First-principles data

formula  space group  case  theory  work function φ [eV]
(11-20)-oriented CuZn surface  R-3m, rhombohedral  3.9 Å film  r2SCAN  4.0